Computed values

At the r2SCAN level, indium-site gallium in a sheet of InBiSe3 (at an equibiaxial in-plane strain of -0.8%, 1 of every 7 replaced) (remark: doubtful) shows an E_vac − E_CBM of 4.83 eV.
At the PBE+D3(BJ) level, the SnGe3 (11-20) surface in R3m, No. 160 (8.3 Å film with H-terminated surfaces) shows an E_vac − E_CBM of 3.51 eV.
At the r2SCAN level, the (11-20) surface of Cd5STe4 in R3m (9.2 Å film) shows an E_vac − E_CBM of 3.94 eV.
At the PBE level, a two-dimensional (2D) nanosheet of MoSTe (remark: doubtful) shows an E_vac − E_CBM of 3.35 eV.
According to PBE+D4, the GaInS3 (10-10) surface in R32, No. 155 (5.6 Å thick film) has an E_vac − E_CBM of 4.33 eV.
Experimentally, GaAs (cubic, F-43m) has an electron affinity of 4.07 eV. At the HSE06 level, the (11-20) surface of wurtzite GaAs in P63mc (8.0 Å film) shows an E_vac − E_CBM of 3.50 eV.
At the HSE06+D4 level, the CuLiS (101) surface in P42/mmc, No. 131 (12.7 Å thick film) shows an E_vac − E_CBM of 1.96 eV.
According to PBEsol, the Al2InP2As (100) surface in Imm2, No. 44 (4.0 Å thick film) has an E_vac − E_CBM of 3.76 eV.
According to r2SCAN, a two-dimensional (2D) nanosheet of Al2TeSe (remark: doubtful) has an E_vac − E_CBM of 3.58 eV.
At the HSE06@PBE level, the CuPt-ordered GaAlAs2 (11-20) surface in R3m, No. 160 (8.0 Å thick film) shows an E_vac − E_CBM of 3.85 eV.
According to r2SCAN, the (010) surface of GeSc2SeTe3 in Imm2 (8.6 Å film) has an E_vac − E_CBM of 4.07 eV.
At the rev-vdW-DF2 level, a two-dimensional (2D) nanosheet of BAs in P3m1, No. 156 (4 ML) (remark: doubtful) shows an E_vac − E_CBM of 4.43 eV.
At the RPBE+D3 level, the InKTe2 (101) surface in I4/mcm, No. 140 (8.5 Å thick film) shows an E_vac − E_CBM of 3.27 eV.
At the r2SCAN+rVV10 level, the (110) surface of zinc-blende BP in F-43m (16.1 Å film) shows an E_vac − E_CBM of 5.11 eV.
When MoS2 (P63/mmc) is measured, the electron affinity is 4 eV. At the LDA level, a two-dimensional (2D) nanosheet of 3R-MoS2 in R3m, No. 160 (2 ML) (remark: doubtful) shows an E_vac − E_CBM of 4.40 eV.
At the r2SCAN level, the AlIn2P2As (100) surface in Imm2, No. 44 (8.3 Å thick film) shows an E_vac − E_CBM of 3.82 eV.